DFT results

Within TASK on r²SCAN+rVV10 geometries, a shorted FeCAP made of (001)-oriented Pca21 Hf0.5Zr0.5O2 and (100)-oriented, oxygen-terminated IrO2 electrodes (8 cation planes thick, ordered alloy, rutile IrO2 strained to fit the film, abrupt single-domain model, polarization counted from cubic fluorite, with 1/2 N added for each outermost cation at its top interface, at the bottom electrode) (remark: the same calculation in r2SCAN+rVV10 missed its lab check; an electrode reconstructed; includes any change in the interface's bonding) is found to have a change in the interfacial barrier EC − EF on ferroelectric switching (P away from minus toward the electrode) of 2.10 eV.
Within TASK on r²SCAN+rVV10 geometries, a shorted FeCAP made of (001)-oriented Pca21 Hf0.5Zr0.5O2 and (111)-oriented, tantalum-terminated TaN electrodes (8 cation planes thick, ordered alloy, rock-salt TaN strained to fit the film, abrupt single-domain model, polarization counted from cubic fluorite, with 1/2 O removed and 1/2 N added for each outermost cation at its top interface, at the top electrode) (remark: the same calculation in r2SCAN+rVV10 missed its lab check; an electrode reconstructed; a band edge is near the Fermi level in r2SCAN+rVV10, so carriers may spill into the film; electrons in the film probably pin an interface's barrier; includes any change in the interface's bonding) is found to have a change in the interfacial barrier EC − EF on ferroelectric switching (P away from minus toward the electrode) of 1.47 eV.
a wurtzite-phase Al0.86B0.14N (0001) layer between two grounded Ti-terminated TiN (111) contacts (8 cation layers thick, ordered alloy with zigzag minority-cation chains, rock-salt TiN strained to match the film, single domain) was studied in RPBE on r²SCAN+rVV10 geometries (remark: the same calculation in r2SCAN+rVV10 missed its lab check; an interface reacted; includes any change in the interface's bonding), where its change in the interfacial barrier EC − EF on ferroelectric switching (P away from minus toward the electrode) equals -0.43 eV.
Within LDA on r²SCAN+rVV10 geometries, a short-circuited WN(0001)/Ga0.67Sc0.33N(0001)/WN(0001) capacitor with a wurtzite film and W-terminated electrodes (thickness 8 cation planes, zigzag-chain ordered alloy (minority cation), NiAs-type WN electrodes strained to the film's lattice, monodomain) (remark: the same calculation in r2SCAN+rVV10 missed its lab check; an interface reacted; includes any change in the interface's bonding) is found to have a change in the interfacial barrier EC − EF on ferroelectric switching (P away from minus toward the electrode) of 0.02 eV.
Within PBEsol on r²SCAN+rVV10 geometries, a short-circuited Ru(0001)/ZrO2(111)/Ru(0001) capacitor with a polar Pca2_1 film (6 cation planes thick, hcp Ru strained to fit the film, abrupt single-domain model, polarization counted from cubic fluorite, with 1/2 O removed for each outermost cation at its top interface, at the top electrode) (remark: the same calculation in r2SCAN+rVV10 missed its lab check; includes any change in the interface's bonding) is found to have a change in the interfacial barrier EC − EF on ferroelectric switching (P away from minus toward the electrode) of 0.00 eV.
an MFM capacitor of tetragonal (P4mm) KNbO3 (001) with its Ru-terminated RuAl(001) top and bottom electrodes shorted (16 cation planes thick, ending in NbO2 below and KO above, CsCl-type RuAl strained to fit the film, abrupt single-domain model, at the top electrode) was studied in PBEsol on r²SCAN+rVV10 geometries (remark: the same calculation in r2SCAN+rVV10 missed its lab check; the electrode is strained by up to 5.8%; sensitive to the k-mesh; carriers spilled into the film in r2SCAN+rVV10, so barriers and fields reflect a pinned band edge, not the interface; includes any change in the interface's bonding), where its change in the interfacial barrier EC − EF on ferroelectric switching (P away from minus toward the electrode) equals 0.37 eV.
a shorted capacitor of polar (Pca21) Hf0.5Zr0.5O2 (001) between W(110) electrodes (8 cation planes thick, ordered alloy, bcc W strained to fit the film, abrupt single-domain model, polarization counted from cubic fluorite, with 1/6 O added for each outermost cation at its top interface, at the bottom electrode) was studied in LDA on r²SCAN+rVV10 geometries (remark: the same calculation in r2SCAN+rVV10 missed its lab check; includes any change in the interface's bonding), where its change in the interfacial barrier EC − EF on ferroelectric switching (P away from minus toward the electrode) equals -0.41 eV.
a short-circuited Mo(110)/ZrO2(001)/Mo(110) capacitor with a polar Pca2_1 film (8 cation planes thick, bcc Mo strained to fit the film, abrupt single-domain model, polarization counted from cubic fluorite, with 1 O added for each outermost cation at its top interface, at the bottom electrode) was studied in PBEsol with a finer k-mesh on r²SCAN+rVV10 geometries (remark: the same calculation in r2SCAN+rVV10 missed its lab check; includes any change in the interface's bonding), where its change in the interfacial barrier EC − EF on ferroelectric switching (P away from minus toward the electrode) equals -0.02 eV.
a shorted FeCAP made of (001)-oriented Pca21 Hf0.5Zr0.5O2 and (111)-oriented, nitrogen-terminated ZrN electrodes (8 cation monolayers, chemically ordered, rocksalt ZrN epitaxially strained to the ferroelectric, atomically sharp interfaces, monodomain, P referenced to the Fm-3m fluorite phase) was studied in PBEsol on r²SCAN+rVV10 geometries (remark: the same calculation in r2SCAN+rVV10 missed its lab check; the electrode is strained by up to 6.7%; an electrode reconstructed; includes any change in the interface's bonding), where its change in the interfacial barrier EC − EF on ferroelectric switching (P away from minus toward the electrode) equals -0.47 eV.
Within PBEsol on r²SCAN+rVV10 geometries, a (001)-oriented polar orthorhombic HfO2 film (space group Pca2_1) between two short-circuited RhAl(110) electrodes (8 cation layers thick, CsCl-type RhAl strained to match the film, abrupt interfaces, single domain, polarization referenced to cubic fluorite) (remark: the same calculation in r2SCAN+rVV10 missed its lab check; includes any change in the interface's bonding) is found to have a change in the interfacial barrier EC − EF on ferroelectric switching (P away from minus toward the electrode) of -0.61 eV.
a wurtzite-phase ZnO (0001) layer between two grounded N-terminated VN (111) contacts (8 cation layers thick, rock-salt VN strained to match the film, abrupt interfaces, single domain) was studied in spin-polarized r²SCAN+rVV10 on geometries relaxed without spin (remark: the same calculation in r2SCAN+rVV10 missed its lab check; an electrode reconstructed; a band edge is near the Fermi level in r2SCAN+rVV10, so carriers may spill into the film; includes any change in the interface's bonding), where its change in the interfacial barrier EC − EF on ferroelectric switching (P away from minus toward the electrode) equals 0.70 eV.
Within LDA on r²SCAN+rVV10 geometries, a short-circuited Al(111)/Hf0.5Zr0.5O2(001)/Al(111) capacitor with a polar Pca2_1 film (monodomain ordered-alloy ferroelectric 8 cation layers thick, fcc Al constrained to its in-plane lattice, abrupt interfaces, polarization with respect to Fm-3m fluorite) (remark: the same calculation in r2SCAN+rVV10 missed its lab check; the electrode is strained by up to 6.9%; includes any change in the interface's bonding) is found to have a change in the interfacial barrier EC − EF on ferroelectric switching (P away from minus toward the electrode) of -0.20 eV.